DFT results

Compound, Symmetry, Theory, Result
La13Mg2, "P-1, No. 2", r²SCAN, minimum lanthanum–magnesium bond distance d_min 3.38 Å; La–La nearest-neighbor distance 3.50 Å
Nb2V2Mo3, C2/m, r²SCAN, V–V nearest-neighbor distance 2.53 Å; Mo–Mo nearest-neighbor distance 2.64 Å; minimum niobium–molybdenum bond distance d_min 2.68 Å
Zr2PdAl6, "P-3m1, No. 164", r²SCAN, minimum palladium–aluminum bond distance d_min 2.48 Å; minimum zirconium–aluminum bond distance d_min 2.95 Å
NaPaNpSe4, "Imma, No. 74", r2SCAN+rVV10, minimum sodium–selenium bond distance d_min 2.83 Å; minimum protactinium–selenium bond distance d_min 2.85 Å; minimum neptunium–selenium bond distance d_min 2.93 Å
CdIBr, "P3m1, No. 156", r2SCAN+rVV10, minimum cadmium–bromine bond distance d_min 2.83 Å; minimum cadmium–iodine bond distance d_min 2.96 Å
RuCuGa2, "Cmme, No. 67", r²SCAN, Cu–Cu nearest-neighbor distance 2.51 Å; Ga–Ga nearest-neighbor distance 2.51 Å; minimum ruthenium–gallium bond distance d_min 2.54 Å
SrZn3Al, "I4mm, No. 107", r²SCAN, minimum zinc–aluminum bond distance d_min 2.58 Å; Zn–Zn nearest-neighbor distance 2.58 Å; minimum strontium–zinc bond distance d_min 3.35 Å
Zr4BiSbAs2, "P-6m2, No. 187", r²SCAN, minimum zirconium–arsenic bond distance d_min 2.68 Å; minimum zirconium–antimony bond distance d_min 2.97 Å; minimum zirconium–bismuth bond distance d_min 3.03 Å
LaMg7Cu5, "Imm2, No. 44", r²SCAN, Cu–Cu nearest-neighbor distance 2.61 Å; minimum magnesium–copper bond distance d_min 2.66 Å; Mg–Mg nearest-neighbor distance 2.85 Å; minimum lanthanum–magnesium bond distance d_min 3.13 Å
Ho2Co3Ge5, "C2/c, No. 15", r²SCAN, minimum cobalt–germanium bond distance d_min 2.29 Å; minimum holmium–germanium bond distance d_min 2.86 Å
Sc2Ni3Si, "R-3m, No. 166", r²SCAN, minimum nickel–silicon bond distance d_min 2.40 Å; minimum scandium–nickel bond distance d_min 2.80 Å
Ti7Ga2, "P-3m1, No. 164", r²SCAN, minimum titanium–gallium bond distance d_min 2.62 Å; Ti–Ti nearest-neighbor distance 2.64 Å
CBrF3, "P21/c, No. 14", r2SCAN+rVV10, minimum carbon–fluorine bond distance d_min 1.33 Å; minimum carbon–bromine bond distance d_min 1.94 Å
NaInTeS, "Cc, No. 9", r2SCAN+rVV10, minimum indium–sulfur bond distance d_min 2.46 Å; minimum sodium–sulfur bond distance d_min 2.78 Å; minimum indium–tellurium bond distance d_min 2.79 Å
Y2PdAl3, "P63/mmc, No. 194", r²SCAN, minimum palladium–aluminum bond distance d_min 2.72 Å; minimum yttrium–aluminum bond distance d_min 3.21 Å
HfNi15Sb4, "P4/mmm, No. 123", r²SCAN, Ni–Ni nearest-neighbor distance 2.60 Å; minimum hafnium–nickel bond distance d_min 2.61 Å; minimum nickel–antimony bond distance d_min 2.61 Å